Calculated properties

[LAK on r²SCAN geometries] amorphous indium gallium zinc oxide with an atomic ratio of In:Ga:Zn = 1:3:6, Zn atom (bonded to 4 O; 3.78 Å from the defect) at an O vacancy (charge +2; the missing O was bonded to 2 Ga and 2 Zn; nearest metals Zn at 2.4 Å, Ga at 2.4 Å, Zn at 2.5 Å, Ga at 3.0 Å and Zn at 3.1 Å) (remark: such values missed their lab check; a learned potential made the glass): C_Q(⁶⁷Zn) = 26.7 MHz
[ωB97M-V//r²SCAN+rVV10 with a CCSD(T) cluster correction] α-cristobalite SiO2(101) with 4.9 single silanols per nm², etch step (*NH)2(*O)SiF + H2O(g) → (*NH)(*O)SiF(OH) + *NH2 (H2O breaking the Si-N back bond; NH in place of two of the site's O neighbours), 1.63 nm² cell (remark: r2SCAN+rVV10 missed its lab check on barriers): ΔE‡ relative to the adsorbed state = 1.56 eV, transition state energy with respect to the separated reactants = 0.98 eV, barrier for the reverse step, starting from an intermediate = 1.03 eV
[PBEsol on HSE06 geometries] hafnium zirconium oxide HfZrO4 [Pc, No. 7], V_O–V_Hf pair, polar orthorhombic phase, Hf and Zr in alternate (001) planes, charge -3, spin 1/2, on the O site with 2 Hf and 1 Zr at a mean 2.11 Å, about C1 symmetry, nucleus: Zr with 6 O at 2.02 to 2.28 Å, with the most spin (remark: hardly checked against measurements for such a metal; much of the isotropic part may be the PAW potential's error; the isotropic part is numerically unsure by about 3 MHz; the orbital term is left out, and may be large; the isotropic part lacks core polarization): isotropic hyperfine parameter a for zirconium-91 = -123 MHz
[transition-state theory on r²SCAN-D4//PBE0-D3(BJ)] gas-phase reaction SiH2Br2 + NH3 → SiH2Br(NH2) + HBr (remark: not checked against measurements; the saddle lies below the separated products; the barrier from the reactants' complex may be much higher): log10 of the pseudo-first-order rate coefficient (s⁻¹) at 200 °C under 100 Pa of the co-reactant = 0.9, log10 of the pseudo-first-order rate coefficient (s⁻¹) at 300 °C under 100 Pa of the co-reactant = 1.2, log10 of the pseudo-first-order rate coefficient (s⁻¹) at 400 °C under 100 Pa of the co-reactant = 1.3
[detailed balance with unit sticking on optB88-vdW//rev-vdW-DF2] BF3 on Ru(0001) (remark: the same calculation in rev-vdW-DF2 missed its lab check on binding energies): desorption rate constant at 200 °C, log10(k/s⁻¹) = 12.1, desorption rate constant at 300 °C, log10(k/s⁻¹) = 12.4, desorption rate constant at 400 °C, log10(k/s⁻¹) = 12.6
[transition-state theory on rev-vdW-DF2//r²SCAN+rVV10 (no better than guessing on published processes)] clean ruthenium (0001) versus OH-terminated amorphous SiO2 (4.1 OH/nm²), initial uptake of tricarbonyl(trimethylenemethane)ruthenium after the inhibitor butylamine (100 Pa; a layer with a one-molecule gap in each cell wherever it stays), under 10 Pa of precursor (remark: this method missed its lab check on sticking probabilities; first steps on ideal surfaces, not a film's selectivity; one patch of a glass that a learned potential made; the reference surface relaxed to a lower form; the slab has a lower form; this approach missed its lab check on selectivity; uptake on Ru(0001) may be too high): base-10 logarithm of the uptake rate on Ru(0001) relative to SiO2 at 150 °C = 8.7
[r²SCAN+rVV10//rev-vdW-DF2] the reaction Ti(NH2)(HI)* → Ti(NH2)* + HI* on N/Ti-terminated TiN(100) (remark: this method puts whole depositions too far uphill): surface reaction energy ΔE, each adsorbate in its own cell = 0.58 eV
[r²SCAN] amorphous In-Ga-Zn oxide (In:Ga:Zn = 10:1:1), O atom (bonded to 4 In; 2.90 Å from the defect) at interstitial H (charge -1; as a hydroxyl; nearest metals In at 2.5 Å, In at 2.8 Å, In at 2.8 Å, Ga at 2.8 Å and Zn at 2.9 Å) (remark: such values missed their lab check; a learned potential made the glass; it may ionize in a larger cell; metals trap two of the electrons, and in HSE06 such forms are almost never as stable as charge +1; includes a lasting rearrangement of the glass): ¹⁷O quadrupolar coupling constant C_Q = -2.68 MHz, asymmetry parameter of the nuclear quadrupole interaction = 0.51
[RPBE//rev-vdW-DF2] RhCl(CO)2* + Zn* → Rh(CO)2* + ZnCl* on Rh(111) (remark: this method puts whole depositions too far uphill): surface reaction energy ΔE, each adsorbate in its own cell = -0.38 eV
[transition-state theory on ωB97M-V//r²SCAN+rVV10] amorphous Si3N4 surface with 4.3 NH2 nm⁻² and 4.3 NH nm⁻², reaction N-H* + MoO2Cl2 → N-MoO2Cl* + HCl at a full inhibitor layer of acetylacetone (enol) (bound by Hacac + NH2* → C5H7O2* + NH3; 3.4 per nm²), less one molecule per cell,, supercell area 1.16 nm², p_gas = 10 Pa (remark: not checked against measurements; its edge-sharing tetrahedra may be unusually reactive; one patch of a glass that a learned potential made; the slab has a lower form; with estimated vibrations): Arrhenius activation energy at 400 °C, relative to the adsorbed state = 1.13 eV, decadic logarithm of the rate coefficient in s⁻¹ for reaction out of the adsorbed state at 400 °C = 4.8, log10 kr (reverse reaction, kr in s⁻¹) at 400 °C = 11.4, log10 of the reaction probability at 400 °C = -6.0
[PBEsol] Ta [Im-3m, No. 229], interstitial B diffusion, path: the lowest for long-range travel: Em = 1.04 eV
[TASK] P on Si's site with added H near the interface of SiO2 on Si(001), 3.7 Å into the Si from interface 1 (remark: one site in one model; one charge is only metastable; the same calculation in HSE06 missed its lab check): +2/0 CTL with respect to the VBM of Si = -0.07 eV
[r²SCAN ΔSCF on HSE06 geometries] Al2O3 on the cation-terminated In0.5Ga0.5As(001) surface, O atom (bonded to 3 Al at 1.80 to 1.96 Å; 2.7 Å from the defect's centre; 2.6 Å into the amorphous Al2O3 from the interface) at an O vacancy (charge +2; 3.3 Å into the amorphous Al2O3 from the interface) in a stack (remark: atoms' shifts narrowly missed their lab check; one small model of the interface; the alloy is an ordered stand-in): EB(O 1s, with defect) − EB(O 1s, same atom without defect) = 1.56 eV
[scalar-relativistic LDA] krypton–xenon neutral-atom pair in isolation, head-on impact, CM-frame energies, lowest electronic state obtained (remark: the same calculation in r2SCAN missed its lab check on noble gases' repulsion below 80 eV): internuclear separation at closest approach for E = 1000 eV = 0.695 angstrom, internuclear separation at closest approach for E = 3000 eV = 0.4868 angstrom
[RPBE//rev-vdW-DF2] dissociation of adsorbed SiH3I into SiH3* and I* on Si-terminated t-WSi2(112) (tetragonal): TS energy vs. gas-phase reactant = 0.34 eV
[r²SCAN+rVV10] originally adsorbate-free amorphous HfO2 following an uptake of 2.5 HF per nm², 1.20 nm² supercell (remark: a rebuilt layer, which a real surface needn't reach; one patch of a glass that a learned potential made): Q_Bader (mean, before modification) of surface Hf that ends up bonded to 1 added F = 2.66 e, avg. Bader partial charge, surface Hf carrying 1 added F, after modification = 2.74 e, average initial length of the Hf–O back bonds left unbroken by the modification, for surface Hf atoms that bond to 1 added F = 2.061 angstrom, mean d(Hf–O) of intact back bonds, post-modification, surface Hf with 1 added F = 2.149 angstrom